gaseous Mo(CO)(NO) (name: carbonyl(nitrosyl)molybdenum) was studied in ωB97X-D3(BJ) (remark: a ground state's spin is unsure), where its zero point energy (ZPE) equals 0.428 eV, its lowest harmonic wavenumber ν̃_min equals 101 1/cm and its highest harmonic frequency equals 2036 1/cm. Within ωB97X-D3(BJ), gaseous AlH(SiH3)⁺ (singlet, cation of: hydrido(silyl)aluminium) is found to have a zero point energy (ZPE) of 0.849 eV, a lowest harmonic wavenumber ν̃_min of 324 1/cm and a highest harmonic frequency of 2308 1/cm. Within ωB97X-D3(BJ), gaseous HfCl4(NCMe)⁺ (doublet, cation of: (acetonitrile)tetrachlorohafnium) is found to have a zero point energy (ZPE) of 1.419 eV. gaseous HfFCl2⁻ (singlet, anion of: dichlorofluorohafnium) was studied in ωB97X-D3(BJ), where its zero point energy (ZPE) equals 0.091 eV. gaseous Hf(NCO)3⁻ (singlet, anion of: tris(isocyanato)hafnium) was studied in ωB97X-D3(BJ), where its zero point energy (ZPE) equals 1.039 eV. gaseous Si(NCO)2⁺ (doublet, cation of: bis(isocyanato)silicon) was studied in ωB97X-D3(BJ), where its zero point energy (ZPE) equals 0.775 eV, its lowest harmonic wavenumber ν̃_min equals 56 1/cm and its highest harmonic frequency equals 2426 1/cm. Within ωB97X-D3(BJ), gaseous SnFI (name: fluoroiodotin) is found to have a zero point energy (ZPE) of 0.059 eV. gaseous Ga(NEtMe)3⁻ (doublet, anion of: tris(ethylmethylamido)gallium) was studied in ωB97X-D3(BJ), where its zero point energy (ZPE) equals 8.947 eV. gaseous Mo(vinyl)F5⁻ (doublet, anion of: pentafluoro(vinyl)molybdenum) was studied in ωB97X-D3(BJ), where its zero point energy (ZPE) equals 1.418 eV. gaseous HfCl(OH)3⁺ (doublet, cation of: chlorotrihydroxohafnium) was studied in ωB97X-D3(BJ), where its zero point energy (ZPE) equals 1.079 eV, its lowest harmonic wavenumber ν̃_min equals 83 1/cm and its highest harmonic frequency equals 3944 1/cm. Within ωB97X-D3(BJ), gaseous FeCl2(CO)3⁺ (sextet, cation of: tricarbonyldichloroiron) (remark: a ground state's spin is unsure) is found to have a zero point energy (ZPE) of 0.660 eV. gaseous Zn(NEt2)⁻ (singlet, anion of: (diethylamido)zinc) was studied in ωB97X-D3(BJ), where its zero point energy (ZPE) equals 3.698 eV. Within ωB97X-D3(BJ), gaseous GeMe2(iPr) (name: isopropyldimethylgermanium) is found to have a zero point energy (ZPE) of 4.545 eV. gaseous MnH(CO)2⁺ (sextet, cation of: dicarbonylhydridomanganese) was studied in ωB97X-D3(BJ), where its zero point energy (ZPE) equals 0.517 eV, its lowest harmonic wavenumber ν̃_min equals 39 1/cm and its highest harmonic frequency equals 2347 1/cm. Within ωB97X-D3(BJ), gaseous AlH(NiPr2) (name: (diisopropylamido)hydridoaluminium) is found to have a zero point energy (ZPE) of 5.506 eV. gaseous SiH3Cl⁻ (doublet, anion of: chlorosilane) was studied in ωB97X-D3(BJ) (remark: the ion is at best metastable), where its zero point energy (ZPE) equals 0.617 eV, its lowest harmonic wavenumber ν̃_min equals 199 1/cm and its highest harmonic frequency equals 2139 1/cm. gaseous COS⁺ (doublet, cation of: carbonyl sulfide) was studied in ωB97X-D3(BJ), where its zero point energy (ZPE) equals 0.238 eV. Within ωB97X-D3(BJ), gaseous CoHCl2⁺ (quartet, rearranged, cation of: dichlorohydridocobalt) is found to have a zero point energy (ZPE) of 0.270 eV. gaseous GaMe2(nBu)⁺ (doublet, cation of: butyldimethylgallium) was studied in ωB97X-D3(BJ), where its zero point energy (ZPE) equals 5.263 eV. gaseous WCl(NH2) (name: amidochlorotungsten) was studied in ωB97X-D3(BJ) (remark: a ground state's spin is unsure), where its zero point energy (ZPE) equals 0.710 eV, its lowest harmonic wavenumber ν̃_min equals 82 1/cm and its highest harmonic frequency equals 3618 1/cm. Within ωB97X-D3(BJ), gaseous As(OH)2⁺ (singlet, cation of: dihydroxoarsenic) is found to have a zero point energy (ZPE) of 0.769 eV, a lowest harmonic wavenumber ν̃_min of 313 1/cm and a highest harmonic frequency of 3766 1/cm. gaseous InH2(OMe)⁻ (doublet, anion of: dihydrido(methoxo)indium) was studied in ωB97X-D3(BJ), where its zero point energy (ZPE) equals 1.379 eV, its lowest harmonic wavenumber ν̃_min equals 97 1/cm and its highest harmonic frequency equals 2942 1/cm. Within ωB97X-D3(BJ), gaseous TaMeCl3⁻ (triplet, anion of: trichloro(methyl)tantalum) (remark: a ground state's spin is unsure) is found to have a zero point energy (ZPE) of 1.009 eV, a lowest harmonic wavenumber ν̃_min of 21 1/cm and a highest harmonic frequency of 3054 1/cm. gaseous SiMeF2⁺ (singlet, cation of: difluoro(methyl)silicon) was studied in ωB97X-D3(BJ), where its zero point energy (ZPE) equals 1.170 eV, its lowest harmonic wavenumber ν̃_min equals 44 1/cm and its highest harmonic frequency equals 3174 1/cm. gaseous SnF4(NHMe2) (name: (dimethylamine)tetrafluorotin) was studied in ωB97X-D3(BJ), where its zero point energy (ZPE) equals 2.863 eV. Within ωB97X-D3(BJ), gaseous ScHEt2 (name: diethylhydridoscandium) is found to have a zero point energy (ZPE) of 3.563 eV. gaseous Se(vinyl)2⁺ (doublet, cation of: divinylselenium) was studied in ωB97X-D3(BJ), where its zero point energy (ZPE) equals 2.325 eV. Within ωB97X-D3(BJ), gaseous InMe3(NHMe2)⁻ (doublet, in loosely held pieces, anion of: (dimethylamine)trimethylindium) (remark: the ion is at best metastable) is found to have a zero point energy (ZPE) of 5.386 eV. Within ωB97X-D3(BJ), gaseous TaO2Cl⁺ (doublet, cation of: chlorodioxotantalum) is found to have a zero point energy (ZPE) of 0.167 eV. Within ωB97X-D3(BJ), gaseous SiMe2 (name: dimethylsilicon) is found to have a zero point energy (ZPE) of 1.948 eV. gaseous RuCp(SiH3)(CO)⁻ (doublet, rearranged, anion of: carbonyl(cyclopentadienyl)(silyl)ruthenium) was studied in ωB97X-D3(BJ), where its zero point energy (ZPE) equals 3.176 eV. Within ωB97X-D3(BJ), gaseous SnCl4⁻ (doublet, anion of: tin tetrachloride) is found to have a zero point energy (ZPE) of 0.099 eV, a lowest harmonic wavenumber ν̃_min of 52 1/cm and a highest harmonic frequency of 331 1/cm.